First-principles data

| compound | symmetry | system | functional | remark | result |
|---|---|---|---|---|---|
| monoclinic gallium oxide | - | pair made of a S substitutional on O and a Ga vacancy (S_O–V_Ga), charge 0, spin 1/2, on the Ga site with 4 O at a mean 1.84 Å and the O site with 3 Ga at a mean 1.87 Å, about C1 symmetry, nucleus: Ga with 6 O at 1.95 to 2.13 Å, 3.43 Å from the atom with the most spin | r2SCAN on HSE06 geometries | a lower, rearranged state exists | ⁶⁹Ga quadrupole coupling constant -17.6 MHz; net spin within the atom's Voronoi cell -0.002 electrons |
| wurtzite gallium nitride | P6_3mc, hexagonal | pair made of an In substitutional on Ga and a Mn substitutional on Ga (In_Ga–Mn_Ga), charge -1, spin 5/2, about Cs symmetry, nucleus: Ga with 4 N at 1.89 to 1.96 Å, 3.24 Å from the atom with the most spin, mean of 2 alike | HSE06 | - | ⁶⁹Ga quadrupole coupling constant -13.6 MHz; nuclear quadrupole coupling asymmetry η 0.31; net spin within the atom's Voronoi cell 0.010 electrons; s-orbital spin population in the atom's PAW sphere 0.003 electrons; p contribution to the site's PAW-sphere spin magnetisation 0.003 electrons; d-orbital spin population in the atom's PAW sphere 0.003 electrons |